First-principles data

Calculations on La2FeCoO6 (R-3) (-2.25% uniaxial strain along [0001], other dimensions held) with SCAN yield a maximum site-projected spin moment of 3.957 μB.
Calculations on Cs4CrSe4 (I-42m) with HSE03 yield a maximum site-projected spin moment of 2.408 μB.
Calculations on BaIrPtO6 (P312) (+1% biaxial strain in (0001), no Poisson relaxation) with DFT (r2SCAN) yield a maximum site-projected spin moment of 1.363 μB, an energy relative to the unstrained structure of 2.301 meV/atom and an average in-plane stress (tensile positive) of 2.775 GPa.
With hybrid DFT (HSE06), we obtain for rutile VO2 (applied [110]–[001] shear of +0.75%) a maximum site-projected spin moment of 1.021 μB.